{"compound": "Bi2MnTe4", "system": "atomically thin sheet, under an in-plane biaxial strain of +1%", "method": "PBE", "valence band maximum below the vacuum level [eV]": 4.89}
{"compound": "bismuth sulphide (Bi2S3)", "system": "atomically thin sheet, keeping the Bi2Se3 lattice", "method": "HSE06", "valence band maximum below the vacuum level [eV]": 7.02}
{"compound": "BaO4Sn3", "system": "atomically thin sheet, keeping the PbSn3O4 lattice", "method": "HSE06", "remark": "doubtful", "valence band maximum below the vacuum level [eV]": 6.06}
{"compound": "yttrium oxide bromide (YOBr)", "system": "atomically thin sheet, keeping the SbOBr lattice", "method": "PBEsol", "valence band maximum below the vacuum level [eV]": 7.19}